* Cu1 Nb1 Pt5 (P4/mmm, no. 123): r²SCAN formation energy -0.43 eV per atom
* Ga1 Mg3 Pt12 (P4/mmm, no. 123): r²SCAN reflectance (450 nm) 65 %, reflectance (550 nm) 67 %, reflectance (633 nm) 59 %, reflectance (650 nm) 59 %
* Ni1 O6 Po1 Sr2 (C2/m, no. 12): r²SCAN mean spins with what they induce (Ni) 1.87 μB
* Ga1 Sn3 Sr2 (Cm, no. 8): r²SCAN colour CIELAB (L*) 78, colour CIELAB (a*) 1, colour CIELAB (b*) -2, colour CIELAB (C*) 2
* Ag2 Rb2 Te4 V1 (C222, no. 21): r²SCAN+rVV10 resistivity times mean free path along worst axis 317 ×10⁻¹⁶ Ω m², spin polarisation of current 100 %
* Cr3 N1 Ta3 (Fd-3m, no. 227): r²SCAN bulk modulus 257 GPa
* Ca2 Cu5 Pd5 (Pmmm, no. 47): r²SCAN electrons per atom (filled shells, Pd 4d) 9.6, band centre from the Fermi level (filled shells, Pd 4d) -2.68 eV, electrons per atom (filled shells, Cu 3d) 9.8, band centre from the Fermi level (filled shells, Cu 3d) -2.54 eV
* CH5NTeZn (Pbca, no. 61): r²SCAN+rVV10 electron mass within layers 0.33 m_e, electron density of states mass 1.3 m_e, effective density of conduction states at 300 K 3.5e+19 per cm³, distance to the next conduction band 0.00 eV, hole mass 1.5 m_e, hole mass within layers 0.99 m_e
* C10H10N2NaO4ReS2 (P-1): r²SCAN+rVV10 elastic constant (C45) 2.1 GPa, elastic constant (C46) -0.1 GPa, elastic constant (C56) -0.3 GPa
* As1 Ge1 Pt6 Sr2 (C2/m, no. 12): r²SCAN field gradient Vzz (Sr) 1.42 ×10²¹ V/m², field gradient's asymmetry (Sr) 0.31, quadrupole coupling size (Sr) 10.5 MHz, highest NQR line (Sr) 1.73 MHz, field gradient Vzz (Ge) -8.84 ×10²¹ V/m², field gradient's asymmetry (Ge) 0.12
* Au2 La1 Pt3 (P6/mmm, no. 191): r²SCAN states at the Fermi level 0.45 per eV per atom
* TaNb2W (Fm-3m): r²SCAN nearest neighbours (Nb–W) 2.83 Å, nearest neighbours (Ta–Nb) 2.83 Å
* Br3 Cs2 F1 Pd1 (Amm2, no. 38): HSE06 computed least direct gap 2.81 eV, computed band gap with spin-orbit coupling 2.72 eV
* AuGe (P63/mmc): r²SCAN nearest neighbours (Au–Ge) 2.71 Å
* Ca2 Ce1 P4 Th1 (P2/m, no. 10): r²SCAN+rVV10 hydrostatic bulk modulus 72.9 GPa
* As1 Bi1 K1 Rb1 Zn2 (P3m1, no. 156): r²SCAN+rVV10 field gradient Vzz (As) -14.0 ×10²¹ V/m², field gradient's asymmetry (As) 0.00, quadrupole coupling size (As) 105 MHz, highest NQR line (As) 52.5 MHz